Task: estimate the PBEsol result for a (001)-oriented m-HfO2 surface (10.4 Å thick layer).
Answer: surface energy σ 1.70 J m⁻²

Q: What does PBEsol give for a neutral Be monovacancy (12-fold site) in monoclinic Be12Ti (C2/m) (supercell of 26 atoms, under beryllium-rich conditions) (remark: doubtful: it includes the strain energy of another functional's geometry)?
A: The E_f is 1.74 eV.